compound, space group, system, method, result
Cu1 Ni1, "R-3m, no. 166", same cell size and shape as IrCu, GGA-PBEsol, ⟨vF⟩ 2.923 10⁵ m/s; maximum site-projected spin moment 0.330 μ_B
C1 P1 Ta2, "P6_3/mmc, no. 194", -, PET-OMAD-S (machine-learned potential), G_VRH 134.6 GPa; polycrystalline Young's modulus (Hill) 339.6 GPa; stiffness matrix element C11 366.8 GPa; stiffness matrix element C12 129.6 GPa; stiffness matrix element C13 193.8 GPa; stiffness matrix element C33 376.1 GPa